- cleavage of the Ge–Si bond by HF in water for the Ge(SiH3)F2-SiH3 cluster model of SiGe, 3 additional explicit water molecules, 1 M etchant, direct pathway without adduct formation: ωB97M-V/SMD//B3LYP-D4 (remark: this method missed its lab check) electronic energy of the reactant complex relative to the separated reactants -35.6 kJ/mol, electronic energy of the transition state relative to the separated reactants (Ge-F forms, Ge-Si breaks and 3 H transfers) 115.3 kJ/mol, electronic energy of the product complex relative to the separated reactants -61.2 kJ/mol
- aqueous cleavage of the Si-C bond of Si(OH)3-C≡CH (a cluster model of a low-k film, as made or after a plasma) by acid hydrolysis with H3O⁺, microsolvated by 3 extra waters, 1 mol/L etchant, associative route: ωB97M-V/SMD//B3LYP-D4 (remark: this method missed its lab check; probably too high, as the hydronium must stay beside the bond) electronic energy of the reactant complex relative to the separated reactants -39.2 kJ/mol, electronic energy of the first transition state relative to the separated reactants (Si-O forms) 1.7 kJ/mol, electronic energy of the intermediate relative to the separated reactants (adduct) -10.9 kJ/mol, electronic energy of the second transition state relative to the separated reactants (Si-C breaks and 3 H transfers) 83.6 kJ/mol, electronic energy of the product complex relative to the separated reactants -88.3 kJ/mol
- splitting of ZrF3-OZr(OH)3 (ZrO2 model cluster) at the Zr–O bond by H2O2 (its O–O bond remaining unbroken) under aqueous conditions, with 3 extra explicit water molecules and 1 M etchant, route where the new group first attaches to the metal: ωB97M-V/SMD//B3LYP-D4 (remark: this method missed its lab check; includes the metal's uptake of water; the metal may hold too few waters; forms with a further bridge, which can be much lower, were left out) electronic energy of the reactant complex relative to the separated reactants -134.8 kJ/mol, electronic energy of the first transition state relative to the separated reactants (Zr-O forms) -110.5 kJ/mol, electronic energy of the first intermediate relative to the separated reactants (with the bond whole and a new group other than water on the metal) -138.9 kJ/mol, electronic energy of the second transition state relative to the separated reactants (H transfer) -133.3 kJ/mol, electronic energy of the second intermediate relative to the separated reactants (with the bond whole and a new group other than water on the metal) -177.5 kJ/mol, electronic energy of the third transition state relative to the separated reactants (Zr-O forms and H transfer) -174.2 kJ/mol
- HCl-induced Ge–F bond rupture in Ge(OH)3-F in aqueous media, associative route in 1 M pre-associated etchant with 3 extra explicit solvent waters: ωB97M-V/SMD//B3LYP-D4 (remark: this method missed its lab check) electronic energy of the reactant complex relative to the separated reactants -49.5 kJ/mol, electronic energy of the first transition state relative to the separated reactants (Ge-Cl forms) -45.2 kJ/mol, electronic energy of the intermediate relative to the separated reactants (adduct) -63.3 kJ/mol, electronic energy of the second transition state relative to the separated reactants (Ge-F breaks and H transfer) -28.4 kJ/mol, electronic energy of the product complex relative to the separated reactants -36.5 kJ/mol
- cleavage of the Ti–O bond by HCl in water for the TiF3-OTi(OH)3 cluster model of TiO2, microsolvated by 3 additional H2O, c(preassociated etchant) = 1 mol/L, entering ligand first adds to the metal center: ωB97M-V/SMD//B3LYP-D4 (remark: this method missed its lab check; includes the metal's uptake of water; the metal may hold too few waters; forms with a further bridge, which can be much lower, were left out) electronic energy of the reactant complex relative to the separated reactants -88.4 kJ/mol, electronic energy of the first transition state relative to the separated reactants (Ti-Cl forms) -82.7 kJ/mol, electronic energy of the first intermediate relative to the separated reactants (with the bond whole and a new group other than water on the metal) -112.1 kJ/mol, electronic energy of the second transition state relative to the separated reactants (H transfer) -67.6 kJ/mol, electronic energy of the second intermediate relative to the separated reactants (with the bond whole and a new group other than water on the metal) -88.1 kJ/mol, electronic energy of the third transition state relative to the separated reactants (Ti-O breaks) -36.2 kJ/mol
- the aqueous oxidation of the Si-Ge bond of SiF3-GeH3 (a cluster model of SiGe) by peracetic acid, 3 further explicit waters, etchant at 1 mol/L, multistep oxidation: ωB97M-V/SMD//B3LYP-D4 (remark: this method missed its lab check) electronic energy of the reactant complex relative to the separated reactants -28.9 kJ/mol, electronic energy of the first transition state relative to the separated reactants (Si-O forms and H transfer) -17.2 kJ/mol, electronic energy of the intermediate relative to the separated reactants (adduct) -34.0 kJ/mol, electronic energy of the second transition state relative to the separated reactants (Ge-O forms, Si-Ge breaks, O-O breaks and H transfer) -5.4 kJ/mol, electronic energy of the product complex relative to the separated reactants -523.4 kJ/mol
- neutral Ge–Si bond hydrolysis in Ge(SiH3)F2–SiH3 (SiGe cluster model) in water, in neat water with 3 additional explicit waters, direct route without adduct formation: ωB97M-V/SMD//B3LYP-D4 (remark: this method missed its lab check) electronic energy of the reactant complex relative to the separated reactants -36.2 kJ/mol, electronic energy of the first transition state relative to the separated reactants (Ge-O forms, Ge-Si breaks and H transfer) 117.4 kJ/mol, electronic energy of the intermediate relative to the separated reactants (with the bond broken and a new group on the center) 117.6 kJ/mol, electronic energy of the second transition state relative to the separated reactants (2 H transfers) 125.6 kJ/mol, electronic energy of the product complex relative to the separated reactants -48.3 kJ/mol
- attack of H2SO4(aq) that breaks the Si–N bond of Si(NHSiH3)3-NH2 (a cluster representing silicon nitride), associative route in 1 M pre-associated etchant with 3 extra explicit solvent waters: ωB97M-V/SMD//B3LYP-D4 (remark: this method missed its lab check) electronic energy of the reactant complex relative to the separated reactants -99.1 kJ/mol, electronic energy of the first transition state relative to the separated reactants (Si-O forms and H transfer) -77.7 kJ/mol, electronic energy of the first intermediate relative to the separated reactants (adduct) -97.4 kJ/mol, electronic energy of the second transition state relative to the separated reactants (2 H transfers) -86.6 kJ/mol, electronic energy of the second intermediate relative to the separated reactants (adduct) -130.9 kJ/mol, electronic energy of the third transition state relative to the separated reactants (Si-N breaks) -80.1 kJ/mol
- the aqueous cleavage of the Y-O bond of YF2(H2O)-OY(OH)2(H2O) (a cluster model of Y2O3) by H2O2 (keeping its O-O bond), 3 further explicit waters, etchant at 1 mol/L, a path on which the metal first binds the new group: ωB97M-V/SMD//B3LYP-D4 (remark: this method missed its lab check; includes the metal's uptake of water; the metal may hold too few waters; forms with a further bridge, which can be much lower, were left out) electronic energy of the reactant complex relative to the separated reactants -141.7 kJ/mol, electronic energy of the first transition state relative to the separated reactants (Y-O forms and H transfer) -119.2 kJ/mol, electronic energy of the intermediate relative to the separated reactants (with the bond whole and a new group other than water on the metal) -162.2 kJ/mol, electronic energy of the second transition state relative to the separated reactants (Y-O forms and Y-O breaks) -117.1 kJ/mol, electronic energy of the product complex relative to the separated reactants -131.4 kJ/mol
- aqueous-phase hydrolysis of the Si–C linkage in Si(OH)3-CH3, a cluster mimicking a low-dielectric-constant organosilicate, with the assistance of NH3, microsolvated by 3 extra waters, 1 mol/L etchant, associative route: ωB97M-V/SMD//B3LYP-D4 (remark: this method missed its lab check) electronic energy of the reactant complex relative to the separated reactants -49.5 kJ/mol, electronic energy of the first transition state relative to the separated reactants (Si-O forms and H transfer) 11.3 kJ/mol, electronic energy of the intermediate relative to the separated reactants (adduct) -13.3 kJ/mol, electronic energy of the second transition state relative to the separated reactants (Si-C breaks and H transfer) 100.7 kJ/mol, electronic energy of the product complex relative to the separated reactants -126.4 kJ/mol
- aqueous-phase silicon–nitrogen bond hydrolysis assisted by H2SO4 in silicon nitride modeled as the Si(OH)3-N(SiH3)2 cluster, associative route in 1 M pre-associated etchant with 3 extra explicit solvent waters: ωB97M-V/SMD//B3LYP-D4 (remark: this method missed its lab check) electronic energy of the reactant complex relative to the separated reactants -54.9 kJ/mol, electronic energy of the first transition state relative to the separated reactants (Si-O forms) -19.7 kJ/mol, electronic energy of the first intermediate relative to the separated reactants (adduct) -38.8 kJ/mol, electronic energy of the second transition state relative to the separated reactants (H transfer) -22.0 kJ/mol, electronic energy of the second intermediate relative to the separated reactants (adduct) -30.0 kJ/mol, electronic energy of the third transition state relative to the separated reactants (Si-N breaks) -25.8 kJ/mol
- Ge-H cleavage reaction between F⁻(aq) and the GeH(SiH3)(OH)-H cluster model of SiGe, microsolvated by 3 extra waters, 1 mol/L etchant, associative route: ωB97M-V/SMD//B3LYP-D4 (remark: this method missed its lab check) electronic energy of the reactant complex relative to the separated reactants -39.5 kJ/mol, electronic energy of the first intermediate relative to the separated reactants (adduct) -26.8 kJ/mol, electronic energy of the second intermediate relative to the separated reactants (with the bond broken and a new group on the center) 86.5 kJ/mol, electronic energy of the third transition state relative to the separated reactants (H transfer) 99.1 kJ/mol, electronic energy of the product complex relative to the separated reactants -21.5 kJ/mol
- aqueous-phase Si-H cleavage reaction between HF and the Si(GeH3)2(OH)-H cluster representing SiGe, microsolvated by 3 extra waters, 1 mol/L etchant, associative route: ωB97M-V/SMD//B3LYP-D4 (remark: this method missed its lab check) electronic energy of the reactant complex relative to the separated reactants -37.6 kJ/mol, electronic energy of the first transition state relative to the separated reactants (Si-F forms and 2 H transfers) 2.6 kJ/mol, electronic energy of the intermediate relative to the separated reactants (adduct) -6.8 kJ/mol, electronic energy of the second transition state relative to the separated reactants (Si-H breaks and H transfer) 22.7 kJ/mol, electronic energy of the product complex relative to the separated reactants -104.1 kJ/mol
- aqueous oxidation of the Si-Si bond of Si(SiH3)F2-SiH3 (a cluster model of silicon) by peracetic acid with HF, stepwise oxidation mechanism, with 3 additional explicit waters, etchant as a preformed complex at 1 M: ωB97M-V/SMD//B3LYP-D4 (remark: this method missed its lab check) electronic energy of the reactant complex relative to the separated reactants -33.3 kJ/mol, electronic energy of the first transition state relative to the separated reactants (Si-O forms and H transfer) -19.0 kJ/mol, electronic energy of the intermediate relative to the separated reactants (adduct) -27.2 kJ/mol, electronic energy of the second transition state relative to the separated reactants (Si-O forms, Si-Si breaks, O-O breaks and H transfer) 1.9 kJ/mol, electronic energy of the product complex relative to the separated reactants -613.9 kJ/mol
- the aqueous cleavage of the Si-N bond of Si(NH2)2(OH)-NHSiH3 (a cluster model of silicon nitride) by H2O2 (keeping its O-O bond), 3 further explicit waters, etchant at 1 mol/L, associative path: ωB97M-V/SMD//B3LYP-D4 (remark: this method missed its lab check) electronic energy of the reactant complex relative to the separated reactants -49.7 kJ/mol, electronic energy of the first transition state relative to the separated reactants (Si-O forms) 4.7 kJ/mol, electronic energy of the first intermediate relative to the separated reactants (adduct) -82.7 kJ/mol, electronic energy of the second transition state relative to the separated reactants (H transfer) -32.4 kJ/mol, electronic energy of the second intermediate relative to the separated reactants (adduct) -39.9 kJ/mol, electronic energy of the third transition state relative to the separated reactants (H transfer) -20.3 kJ/mol
- reaction SiH(SiH3)2-SiH3 + H2O (Si-Si cleavage, aqueous, Si cluster model), in neat water with 3 additional explicit waters, direct route without adduct formation: ωB97M-V/SMD//B3LYP-D4 (remark: this method missed its lab check) electronic energy of the reactant complex relative to the separated reactants -18.7 kJ/mol, electronic energy of the first transition state relative to the separated reactants (Si-O forms, Si-Si breaks and H transfer) 102.1 kJ/mol, electronic energy of the intermediate relative to the separated reactants (with the bond broken and a new group on the center) 96.5 kJ/mol, electronic energy of the second transition state relative to the separated reactants (2 H transfers) 104.2 kJ/mol, electronic energy of the product complex relative to the separated reactants -67.5 kJ/mol
- the aqueous cleavage of the Hf-N bond of Hf(OH)3-NH2 (a cluster model of the oxidised surface of a nitride of Hf) by HF2⁻, 3 further explicit waters, etchant at 1 mol/L, a path on which the metal first binds the new group: ωB97M-V/SMD//B3LYP-D4 (remark: this method missed its lab check; includes the metal's uptake of water; the metal may hold too few waters) electronic energy of the reactant complex relative to the separated reactants -188.8 kJ/mol, electronic energy of the first transition state relative to the separated reactants (Hf-F forms) -166.7 kJ/mol, electronic energy of the first intermediate relative to the separated reactants (with the bond whole and a new group other than water on the metal) -225.5 kJ/mol, electronic energy of the second transition state relative to the separated reactants (Hf-F forms) -183.8 kJ/mol, electronic energy of the second intermediate relative to the separated reactants (with the bond whole and a new group other than water on the metal) -257.5 kJ/mol, electronic energy of the third transition state relative to the separated reactants (Hf-N breaks) -207.5 kJ/mol
- the aqueous cleavage of the Si-O bond of SiH(OSiH3)2-OSiH3 (a cluster model of hydrogen silsesquioxane) by acid hydrolysis with H3O⁺, 3 further explicit waters, etchant at 1 mol/L, associative path: ωB97M-V/SMD//B3LYP-D4 (remark: this method missed its lab check; probably too high, as the hydronium must stay beside the bond) electronic energy of the reactant complex relative to the separated reactants -25.6 kJ/mol, electronic energy of the first transition state relative to the separated reactants (Si-O forms and H transfer) 19.8 kJ/mol, electronic energy of the first intermediate relative to the separated reactants (adduct) 12.8 kJ/mol, electronic energy of the second intermediate relative to the separated reactants (adduct) 12.9 kJ/mol, electronic energy of the second transition state relative to the separated reactants (Si-O breaks and H transfer) 24.2 kJ/mol, electronic energy of the product complex relative to the separated reactants -12.5 kJ/mol
- breaking of the Ge-O bond in a cluster model of SiGe oxide, Ge(OH)2F-OSiH3, on reaction with H3PO4 in the aqueous phase, microsolvated by 3 extra waters, 1 mol/L etchant, associative route: ωB97M-V/SMD//B3LYP-D4 (remark: this method missed its lab check) electronic energy of the reactant complex relative to the separated reactants -55.8 kJ/mol, electronic energy of the first transition state relative to the separated reactants (Ge-O forms) -44.2 kJ/mol, electronic energy of the first intermediate relative to the separated reactants (adduct) -75.2 kJ/mol, electronic energy of the second transition state relative to the separated reactants (H transfer) -52.9 kJ/mol, electronic energy of the second intermediate relative to the separated reactants (adduct) -56.8 kJ/mol, electronic energy of the third transition state relative to the separated reactants (Ge-O breaks) -25.9 kJ/mol
- the aqueous oxidation of the Ge-H bond of GeH(GeH3)2-H (a cluster model of germanium) by HO2⁻, 1 further explicit water, etchant at 1 mol/L, one-step oxidation: ωB97M-V/SMD//B3LYP-D4 (remark: this method missed its lab check; with so few waters the separated reactants lie too high, so the etchant seems too reactive) electronic energy of the reactant complex relative to the separated reactants -19.1 kJ/mol, electronic energy of the product complex relative to the separated reactants -385.9 kJ/mol
- cleavage of the Ti–O bond by aqueous HF2⁻ in the Ti(OH)2F-OTi(OH)3 cluster model of TiO2, with 3 extra explicit water molecules and 1 M etchant, route where the new group first attaches to the metal: ωB97M-V/SMD//B3LYP-D4 (remark: this method missed its lab check; includes the metal's uptake of water; the metal may hold too few waters; forms with a further bridge, which can be much lower, were left out) electronic energy of the reactant complex relative to the separated reactants -72.7 kJ/mol, electronic energy of the first transition state relative to the separated reactants (Ti-F forms and H transfer) -60.0 kJ/mol, electronic energy of the first intermediate relative to the separated reactants (with the bond whole and a new group other than water on the metal) -120.6 kJ/mol, electronic energy of the second transition state relative to the separated reactants (Ti-F forms) -97.3 kJ/mol, electronic energy of the second intermediate relative to the separated reactants (with the bond whole and a new group other than water on the metal) -156.3 kJ/mol, electronic energy of the third transition state relative to the separated reactants (Ti-O breaks) -91.5 kJ/mol
- rupture of the Si–Si bond in SiH(SiH3)(OH)-SiH3 (a cluster representing silicon) by hydrolysis in aqueous medium with H3PO4 as promoter, microsolvated by 3 extra waters, 1 mol/L etchant, associative route: ωB97M-V/SMD//B3LYP-D4 (remark: this method missed its lab check) electronic energy of the reactant complex relative to the separated reactants -39.7 kJ/mol, electronic energy of the first transition state relative to the separated reactants (Si-O forms and H transfer) 34.6 kJ/mol, electronic energy of the intermediate relative to the separated reactants (adduct) 33.5 kJ/mol, electronic energy of the second transition state relative to the separated reactants (Si-Si breaks and 2 H transfers) 49.2 kJ/mol, electronic energy of the product complex relative to the separated reactants -122.8 kJ/mol
- SiO2 etching by aqueous HF2⁻ plus NH4⁺ (cluster SiF3-OSi(OH)3, Si-O bond broken), associative route in 1 M pre-associated etchant with 3 extra explicit solvent waters: ωB97M-V/SMD//B3LYP-D4 (remark: this method missed its lab check) electronic energy of the reactant complex relative to the separated reactants -60.4 kJ/mol, electronic energy of the first transition state relative to the separated reactants (Si-F forms and H transfer) -55.9 kJ/mol, electronic energy of the first intermediate relative to the separated reactants (adduct) -100.6 kJ/mol, electronic energy of the second transition state relative to the separated reactants (Si-F forms and H transfer) -83.6 kJ/mol, electronic energy of the second intermediate relative to the separated reactants (adduct) -122.2 kJ/mol, electronic energy of the third transition state relative to the separated reactants (H transfer) -115.3 kJ/mol
- GeH(GeH3)2-H + H2O2 reaction (Ge–H oxidation, aqueous, Ge cluster model), no further explicit waters, etchant at 1 mol/L, one-step oxidation: ωB97M-V/SMD//B3LYP-D4 (remark: this method missed its lab check) electronic energy of the reactant complex relative to the separated reactants -15.6 kJ/mol, electronic energy of the product complex relative to the separated reactants -386.4 kJ/mol
- the aqueous cleavage of the Si-Si bond of SiH2(OH)-SiH(SiH3)2 (a cluster model of silicon) by HF2⁻, 3 further explicit waters, etchant at 1 mol/L, associative path: ωB97M-V/SMD//B3LYP-D4 (remark: this method missed its lab check) electronic energy of the reactant complex relative to the separated reactants -37.5 kJ/mol, electronic energy of the first transition state relative to the separated reactants (Si-F forms) -15.8 kJ/mol, electronic energy of the first intermediate relative to the separated reactants (adduct) -35.7 kJ/mol, electronic energy of the second transition state relative to the separated reactants (Si-Si breaks) -21.3 kJ/mol, electronic energy of the second intermediate relative to the separated reactants (with the bond broken and a new group on the center) -28.8 kJ/mol, electronic energy of the third transition state relative to the separated reactants (H transfer) -13.0 kJ/mol
- cleavage of the Sc–N bond by aqueous OH⁻ in the Sc(OH)2(H2O)-NHSc(OH)2(H2O) cluster model of ScN, reactants plus 3 explicit H2O, etchant conc. 1 M, hydrolysis route: ωB97M-V/SMD//B3LYP-D4 (remark: this method missed its lab check; includes the metal's uptake of water; the metal may hold too few waters; forms with a further bridge, which can be much lower, were left out) electronic energy of the reactant complex relative to the separated reactants -180.1 kJ/mol, electronic energy of the transition state relative to the separated reactants (Sc-N breaks and H transfer) -132.0 kJ/mol, electronic energy of the product complex relative to the separated reactants -215.3 kJ/mol
- breaking of the Si-N bond in a cluster model of SiCN, Si(CH3)(OH)2-NHSiH3, by HF with H3O⁺ participation in the aqueous phase, associative route in 1 M pre-associated etchant with 3 extra explicit solvent waters: ωB97M-V/SMD//B3LYP-D4 (remark: this method missed its lab check) electronic energy of the reactant complex relative to the separated reactants -63.6 kJ/mol, electronic energy of the first transition state relative to the separated reactants (Si-F forms and 2 H transfers) -48.0 kJ/mol, electronic energy of the first intermediate relative to the separated reactants (adduct) -96.2 kJ/mol, electronic energy of the second transition state relative to the separated reactants (H transfer) -78.5 kJ/mol, electronic energy of the second intermediate relative to the separated reactants (adduct) -79.1 kJ/mol, electronic energy of the third transition state relative to the separated reactants (Si-N breaks and H transfer) -60.6 kJ/mol
- Si(NH2)2(OH)-N(SiH3)2 + H2O reaction in aqueous solution (Si–N cleavage, silicon nitride cluster model), neat H₂O, associative path, 3 added explicit H₂O: ωB97M-V/SMD//B3LYP-D4 (remark: this method missed its lab check) electronic energy of the reactant complex relative to the separated reactants -41.9 kJ/mol, electronic energy of the first transition state relative to the separated reactants (Si-O forms and 2 H transfers) 5.5 kJ/mol, electronic energy of the intermediate relative to the separated reactants (adduct) -61.2 kJ/mol, electronic energy of the second transition state relative to the separated reactants (Si-N breaks and 2 H transfers) 1.7 kJ/mol, electronic energy of the product complex relative to the separated reactants -98.6 kJ/mol
- aqueous Si-N acid hydrolysis of Si(NHSiH3)2(NH2)-NHSiH3 (SiN cluster model) with H3O⁺, microsolvated by 3 extra waters, 1 mol/L etchant, associative route: ωB97M-V/SMD//B3LYP-D4 (remark: this method missed its lab check) electronic energy of the reactant complex relative to the separated reactants -83.7 kJ/mol, electronic energy of the first intermediate relative to the separated reactants (adduct) -82.0 kJ/mol, electronic energy of the second transition state relative to the separated reactants (H transfer) -66.1 kJ/mol, electronic energy of the second intermediate relative to the separated reactants (adduct) -74.2 kJ/mol, electronic energy of the third transition state relative to the separated reactants (H transfer) -72.0 kJ/mol, electronic energy of the third intermediate relative to the separated reactants (adduct) -111.5 kJ/mol
- aqueous cleavage of the Si-Si bond of SiH-Si at a corner of a ten-atom cage cut from silicon and capped with H, as on a (111) face (a cluster model of silicon) by HF, microsolvated by 3 extra waters, 1 mol/L etchant, associative route: ωB97M-V/SMD//B3LYP-D4 (remark: this method missed its lab check) electronic energy of the reactant complex relative to the separated reactants -22.1 kJ/mol, electronic energy of the first transition state relative to the separated reactants (Si-F forms and 2 H transfers) 34.8 kJ/mol, electronic energy of the second transition state relative to the separated reactants (Si-Si breaks and H transfer) 79.6 kJ/mol, electronic energy of the product complex relative to the separated reactants -56.3 kJ/mol
- cleavage of the Si–Br bond in Si(SiH3)3–Br (a cluster model of halogen-etched silicon) by NH3 in aqueous solution, microsolvated by 3 extra waters, 1 mol/L etchant, associative route: ωB97M-V/SMD//B3LYP-D4 (remark: this method missed its lab check) electronic energy of the reactant complex relative to the separated reactants -33.3 kJ/mol, electronic energy of the first transition state relative to the separated reactants (Si-N forms) -18.3 kJ/mol, electronic energy of the intermediate relative to the separated reactants (adduct) -82.0 kJ/mol, electronic energy of the product complex relative to the separated reactants -63.1 kJ/mol
- aqueous SiH(SiH3)2-H + HF2⁻ reaction (Si-H cleavage, Si cluster model), 1 further explicit water, etchant at 1 mol/L, associative path: ωB97M-V/SMD//B3LYP-D4 (remark: this method missed its lab check; with so few waters the separated reactants lie too high, so the etchant seems too reactive) electronic energy of the reactant complex relative to the separated reactants -14.3 kJ/mol, electronic energy of the first transition state relative to the separated reactants (Si-F forms) 12.9 kJ/mol, electronic energy of the intermediate relative to the separated reactants (adduct) 8.4 kJ/mol, electronic energy of the second transition state relative to the separated reactants (Si-F forms, Si-H breaks and H transfer) 38.8 kJ/mol, electronic energy of the product complex relative to the separated reactants -82.2 kJ/mol